According to r2SCAN meta-GGA, GeO₅Sr₃ (P4̄3m) has a mean Bader basin volume (Sr) of 18.2 Å³, a mean Bader basin volume (Ge) of 8.3 Å³ and a mean Bader basin volume (O) of 17.2 Å³.
According to r2SCAN meta-GGA, Co₆Ge₆Ti (P6/mmm) has a mean Bader basin volume (Ti) of 10.4 Å³, a mean Bader basin volume (Co) of 11.1 Å³ and a mean Bader basin volume (Ge) of 14.4 Å³.
At the r2SCAN meta-GGA level, GeIr₂Zn (P4/mmm) shows a mean Bader basin volume (Ir) of 17.3 Å³, a mean Bader basin volume (Zn) of 9.3 Å³ and a mean Bader basin volume (Ge) of 11.3 Å³.
At the r2SCAN meta-GGA level, AlGa₃ (I4/mmm) shows a mean Bader basin volume (Ga) of 18.2 Å³ and a mean Bader basin volume (Al) of 14.1 Å³.
At the r2SCAN meta-GGA level, Au3AlSn (C2/m) shows a mean Bader basin volume (Au) of 26.0 Å³, a mean Bader basin volume (Al) of 7.1 Å³ and a mean Bader basin volume (Sn) of 20.8 Å³.
According to r2SCAN meta-GGA, Sc3Zr2N4 (R-3m) has a mean Bader basin volume (Sc) of 11.8 Å³, a mean Bader basin volume (Zr) of 11.5 Å³ and a mean Bader basin volume (N) of 13.6 Å³.
According to r2SCAN meta-GGA, CdGaLi₃ (P2₁/m) has a mean Bader basin volume (Li) of 3.9 Å³, a mean Bader basin volume (Cd) of 36.8 Å³ and a mean Bader basin volume (Ga) of 34.6 Å³.
According to r2SCAN meta-GGA, Na₅NdO₁₆W₄ (I4₁/a) has a mean Bader basin volume (Na) of 9.0 Å³, a mean Bader basin volume (Nd) of 15.6 Å³, a mean Bader basin volume (W) of 10.8 Å³ and a mean Bader basin volume (O) of 17.0 Å³.
According to r2SCAN+U, NaMgMoF6 (P-31c) has a mean Bader basin volume (Na) of 8.3 Å³, a mean Bader basin volume (Mg) of 4.5 Å³, a mean Bader basin volume (Mo) of 13.3 Å³ and a mean Bader basin volume (F) of 15.4 Å³.
At the r2SCAN meta-GGA level, Ti9S2 (I41/amd) shows a mean Bader basin volume (Ti) of 15.3 Å³ and a mean Bader basin volume (S) of 19.7 Å³.
According to r2SCAN meta-GGA, C₃Nb₄Sb₃Ti₂ (C2/c) has a mean Bader basin volume (Ti) of 9.6 Å³, a mean Bader basin volume (Nb) of 13.5 Å³, a mean Bader basin volume (C) of 12.8 Å³ and a mean Bader basin volume (Sb) of 25.4 Å³.
At the r2SCAN meta-GGA level, GaIn (C2/m) shows a mean Bader basin volume (In) of 24.7 Å³ and a mean Bader basin volume (Ga) of 20.5 Å³.
At the r2SCAN meta-GGA level, Co₃Dy₂Ga₉ (Cmcm) shows a mean Bader basin volume (Dy) of 15.9 Å³, a mean Bader basin volume (Co) of 14.2 Å³ and a mean Bader basin volume (Ga) of 15.6 Å³.
At the r2SCAN meta-GGA level, LaNi₅Zn₇ (Imm2) shows a mean Bader basin volume (La) of 19.7 Å³, a mean Bader basin volume (Ni) of 13.3 Å³ and a mean Bader basin volume (Zn) of 13.5 Å³.
According to r2SCAN+rVV10, O₆S₂Sr (R3) has a mean Bader basin volume (Sr) of 18.6 Å³, a mean Bader basin volume (S) of 5.6 Å³ and a mean Bader basin volume (O) of 18.8 Å³.
At the r2SCAN meta-GGA level, AlMg₂Rh (P4mm) shows a mean Bader basin volume (Mg) of 9.7 Å³, a mean Bader basin volume (Rh) of 31.0 Å³ and a mean Bader basin volume (Al) of 18.1 Å³.